* RbCaSb (P4/nmm): r²SCAN+rVV10 shifted to the HSE06 gap real part of the refractive index at 589 nm with the electric field perpendicular to c 2.87, n (E ∥ c, λ = 589 nm) 2.90
* CaCdI₄ (C2/m): r²SCAN+rVV10 formation energy -1.27 eV per atom
* Mn₂RhIr₆ (C2/m): r²SCAN bulk modulus B 275 GPa
* CaAc₂TlN (P4/mmm): r²SCAN+rVV10 DOS(E_F) 0.18 per eV per atom